First-principles data

baddeleyite-type hafnium oxide, Os<sub>Hf</sub>, charge 0, spin 1, about C1 symmetry, nucleus: Os with 6 O at 1.94 to 2.17 Å, part of the defect and with the most spin
functional: r2SCAN on HSE06 geometries
remark: transition-metal guests' couplings missed their lab check; the orbital term is left out, and may be large; the isotropic part lacks core polarization; in a test radical the isotropic part was over 25% off the all-electron value
¹⁸⁹Os anisotropic hyperfine parameter b (A<sub>∥</sub> = a + 2b): -35.7 MHz

monoclinic zirconia [#14], Os<sub>Zr</sub>, charge -1, spin 1/2, about C1 symmetry, nucleus: Os with 6 O at 2.01 to 2.21 Å, part of the defect and with the most spin
functional: PBEsol on HSE06 geometries
remark: transition-metal guests' couplings missed their lab check; the orbital term is left out, and may be large; the isotropic part lacks core polarization
¹⁸⁹Os anisotropic hyperfine parameter b (A<sub>∥</sub> = a + 2b): -73.8 MHz